Computed values

## half-Heusler lithium zinc arsenide(110) slab in #216, 4.2 Å thick
r2SCAN results
ionization potential: 4.21 eV

## beryllium nitride (Be₃N₂) in #194, (10-10)-oriented surface, 7.4 Å thick
BLYP results
ionization potential: 4.79 eV

## Al1 In2 Te4(101) slab in #121, 11.3 Å thick
r2SCAN results
ionization potential: 5.00 eV

## lead metastannate (PbSnO₃) in #167, (11-20)-oriented surface, 11.6 Å thick
r2SCAN+rVV10 results
ionization potential: 5.90 eV